Calculated properties

α-Al2O3 [R-3c], interstitial Fe, charge +3, 1 unpaired electron, no free-carrier scattering, 1e20 defects/cm³, averaged over directions; r2SCAN + T-matrix and Boltzmann transport (remark: this method missed its lab check on dopants that give free carriers; the defect's scattering is probably a little low; leaves out scattering by the defect's spin or reorientation); reduction of the lattice thermal conductivity at 300 K: 28 %; added thermal resistivity at 300 K: 9.8 m K/kW